First-principles data

Sr7HgSc16Se32 [P1] by HSEsol => volume 26.6 Å³/atom
Pd4PtCu4Zn [R3m] by HSE06+D3 => net moment 0.00 μB/atom
MnW17S36 (manganese tungsten sulfide) [Amm2] by r2SCAN+rVV10 => density 7.38 g/cm³, energy above competing phases 32 meV/atom, cohesive energy 5.64 eV/atom
Cs6TlPb5Br18 (cesium thallium lead bromide) [P-1], (011)-oriented surface by r2SCAN+rVV10 => surface energy 0.23 J/m2
IrAg27Al4 intermetallic [Pm-3m] by r2SCAN => density 9.89 g/cm³, energy above competing phases 136 meV/atom, cohesive energy 3.06 eV/atom, states at Fermi level 0.31 per eV per atom
Hf6MgN3S6 (0001) surface [P-31m] by r2SCAN => surface energy 0.60 J/m2
Ti2VB8 (titanium vanadium boride) [C2/m] by r2SCAN => density 4.40 g/cm³, energy above competing phases 67 meV/atom, cohesive energy 6.53 eV/atom, states at Fermi level 0.30 per eV per atom
Mn5GaSi (manganese gallium silicide) [P4/nmm], (001)-oriented surface, slab: large by RPBE => adsorption energy of C by RPBE 2.31 eV, adsorption energy of O by RPBE -0.25 eV, adsorption energy of C less that of O by RPBE 2.56 eV
ThTeS [Pnma] by r2SCAN => bulk modulus 85 GPa
MgRa2O2F2 [I4/mmm] by r2SCAN => density 7.49 g/cm³, energy above competing phases 38 meV/atom, cohesive energy 5.00 eV/atom
Ir3RuZnCu3Te16 (11-20) surface [R-3] by r2SCAN+rVV10 (remark: perhaps lowered by a distortion) => surface energy 0.69 J/m2
BaCaSi (barium calcium silicide) [Pnma] by r2SCAN => volume 33.0 Å³/atom
CoCuZn2Sb2 (cobalt copper zinc antimonide) [I-42d], (112)-oriented surface by r2SCAN (remark: on the Zn side of (112), next to Co and Zn) => energy of H2's fragments side by side in r2SCAN -0.96 eV
Al2GaIr4NaGe [P4/nmm] by r2SCAN+rVV10 => bulk modulus 114 GPa
Ra2InNbO6 (radium indium niobium oxide) [Fm-3m] by r2SCAN => shear modulus 84 GPa, Young's modulus 213 GPa
Zr2TaPbC2 (zirconium tantalum lead carbide) [P63/mmc] by r2SCAN => density 10.37 g/cm³, energy above competing phases 35 meV/atom, cohesive energy 6.99 eV/atom, states at Fermi level 0.40 per eV per atom
stannic sulfate [P21/c], carriers: electrons by HSE06 => least vertical distance from the electrons' band to the next, near its edge, in HSE06, up to 5 eV 2.49 eV
TaNbC (tantalum niobium carbide) [P-3m1] by r2SCAN => energy of formation -0.64 eV/atom
lutetium disilicate (101) surface [P41212] by r2SCAN => surface energy 1.40 J/m2
In16Ag16TeSe16S15 [P2] by HSEsol => volume 25.7 Å³/atom
cobalt monogermanide (011) surface [Pnma] by r2SCAN => adsorption energy of whole H2 in r2SCAN -0.42 eV
Ta3Co2Ga2 intermetallic [I4/mmm], (001)-oriented surface by r2SCAN => surface energy 0.88 J/m2
Ta8W7Au6 intermetallic [C2/m] by r2SCAN => net moment 0.00 μB/atom
Mn2Sc2SiO12 [P-1] by HSE06 => calculated least direct gap 0.98 eV